DFT results

formula  space group  case  functional  remark  result
Zr4HfTaMo2C8  C2/m  +1% biaxial strain in the (001) plane  DFT (r2SCAN)  -  volume 12.1 Å³/atom
Zr3Nb3Ir2  Pmm2, no. 25  -  PET-OMat-S (machine-learned potential)  -  bulk modulus 173 GPa
Cu2GeP2  I-42d  -  DFT (r2SCAN)  -  density 5.316 g/cm³; mean distance to the nearest neighbour 2.290 Å; lattice constant a 6.436 Å; lattice constant c 7.894 Å; mean distance from the Ge site to its 4 nearest neighbours 2.319 Å
BeZn3Se4  P-43m  +3% uniaxial strain along [001]  DFT (r2SCAN)  -  theoretical smallest direct gap 2.371 eV
LaYAl2O6  P4/mmm, no. 123  -  AM05  -  volume 10.4 Å³/atom
CdScAlSe2Te2  C2  -  DFT (r2SCAN)  -  mean electron effective mass 0.53 m_e
ordered Sn0.5Ge0.5S2  -  sheet  DFT-PBEsol  -  ionization energy 6.48 eV
Cs4CdSc2Cl12  R-3m, no. 166  strained +1.12% in shear between [11-20] and [1-100]  DFT-PBEsol  doubtful  mean electron effective mass 1.87 m_e
ordered AlP0.5As0.5  R3m, no. 160  under biaxial strain of -2.4% in the (10-10) plane  mBEEF  -  volume 20.8 Å³/atom
Sc6Ru3Pd2  Immm, no. 71  -  DFT-PBEsol  -  lowest optical phonon at the zone centre (negative if imaginary) 95.87 cm⁻¹
La3Li3Bi4  I-43d  -  DFT (r2SCAN)  -  mean electron effective mass 0.40 m_e
Pb2NbN3  C2/c, no. 15  -  DFT (r2SCAN)  -  volume 18.6 Å³/atom